diffusion of the pair of substitutional Ti and a vacancy on Ru sites along the Σ5 (310)[001] symmetric tilt grain boundary in CsCl-type RuAl
functional: r²SCAN
remark: not checked against measurements; not relaxed in its magnetic state
energy change on moving the defect from bulk RuAl to the boundary (negative if energetically favourable): -1.92 eV